{"formula": "low-density a-InGaZnO4 (ρ = 4.75 g/cm³)", "case": "Zn atom (bonded to 3 O; 2.52 Å from the defect) at interstitial H (charge -1; as a hydroxyl; nearest metals Zn at 2.5 Å, Zn at 2.5 Å, Zn at 3.2 Å, Ga at 3.6 Å and In at 3.6 Å)", "xc": "HSE06 on r2SCAN geometries", "remark": "such values missed their lab check; a learned potential made the glass; metals trap two of the electrons, and in HSE06 such forms are almost never as stable as charge +1", "zinc-67 quadrupolar coupling C_Q [MHz]": 25.8}